First-principles data

At the transition-state theory on rev-vdW-DF2//r²SCAN+rVV10 level, the reaction aniline → NHPh* + H* (by N-H scission, opening one of the surface's Si-O bonds) on alpha-cristobalite SiO2(101) with a surface Cl concentration of 4.9 atoms nm⁻² (in-plane cell area 1.63 nm², pressure of the gas 10 Pa) (remark: this method missed its lab check on sticking probabilities; with estimated vibrations) shows a lg(k/s⁻¹) for the reaction starting from the adsorbed state, 250 °C of -5.1.